At the DFT (LDA) level, orthorhombic ZrHfN₂ [Pmmn, No. 59] shows a density of states within about 0.2 eV of the Fermi energy of 0.293 states/eV per atom.
At the DFT-PBE level, body-centered tetragonal In (+1.2% biaxial strain parallel to (001)) shows a density of states within about 0.2 eV of the Fermi energy of 0.470 states/eV per atom, an average band velocity magnitude at E_F of 14.23 10⁵ m/s and a half-trace of the in-plane stress tensor (compression negative) of 0.444 GPa.
According to MACE-MPA-0 (machine-learned potential), cubic LiPd₂Sn [Fm-3m, No. 225] has an enthalpy of formation of -0.66 eV atom⁻¹.
At the DFT-PBEsol level, rhombohedral Mn₃WO₆ [R3, No. 146] shows a calculated energy band gap of 0.64 eV.
According to WC, rhombohedral CsLaCl₄ [R-3m, No. 166] has an atomic volume of 32.6 Å^3/atom.
At the DFT-PBEsol level, GaTaC2 [P63mc] (on the lattice of GaVC2) shows a calculated smallest valence-to-conduction band gap at the same k-point of 1.004 eV.
At the DFT (LDA) level, orthorhombic Sr₂ZrTiO₆ [Amm2, No. 38] (remark: doubtful) shows a m_h* (harmonic average over directions) of 1.374 m_0.
According to DFT (r2SCAN), 4H diamond (C) [P63/mmc] has a lattice parameter a of 2.512 angstrom, a c-axis lattice parameter of 8.287 angstrom, a D_calc of 3.523 g cm⁻³ and a mean NN distance of 1.540 angstrom. As measured, C (phase not stated) has a density of 2266 kg/m³.
According to PBEsol0, orthorhombic HfZr₂TiO₈ [C222, No. 21] has a calculated energy band gap of 5.30 eV.
According to SevenNet-0 (machine-learned potential), cubic Gd₃TiC [Pm-3m, No. 221] has an atomic volume of 25.1 Å^3/atom.
At the LAK level, cubic MgCr₄O₈ [F-43m, No. 216] (spin-restricted) (remark: doubtful: it includes the strain energy of another functional's geometry) shows a total energy with respect to the ferromagnetically initialized calculation of 1509 meV per Cr atom.
According to DFT-PBEsol, orthorhombic Ti₃Mo₃Si₄ [Amm2, No. 38] (keeping the Ti₃Mo₃Ga₄ lattice) has a mean NN distance of 2.540 angstrom and a mean distance d_avg of the 9 nearest atoms from the Si site of 2.595 angstrom.